Computed values

4H-SiC (space group P63mc), interstitial Ni, 4H polytype, charge +1, 1 unpaired electron, no free-carrier scattering, averaged over directions by r2SCAN + T-matrix and Boltzmann transport (remark: this method missed its lab check on dopants that give free carriers; the defect's scattering is probably a little low; leaves out scattering by the defect's spin or reorientation; rough, as its electronic state depends on the k-points) -> lattice thermal conductivity at 300 K for a defect concentration of 1 × 10¹⁷ cm⁻³ 426 W m-1 K-1, κph (T = 300 K, n_def = 1 × 10¹⁸ cm⁻³) 408 W m-1 K-1, κph (T = 300 K, n_def = 1 × 10¹⁹ cm⁻³) 318 W m-1 K-1, lattice thermal conductivity at 300 K for a defect concentration of 1 × 10²⁰ cm⁻³ 159 W m-1 K-1
β-Ga₂O₃, Au substitutional on Ga (Au_Ga), oct. Ga site, uncharged, defect conc. 1E20/cm³, direction-averaged by r2SCAN + T-matrix and Boltzmann transport (remark: this method missed its lab check) -> LTC at 300 K with the defect modelled solely by its mass difference ΔM 15.4 W m-1 K-1, phonon thermal conductivity at 300 K with defect-induced force-constant changes but no mass difference 16.8 W m-1 K-1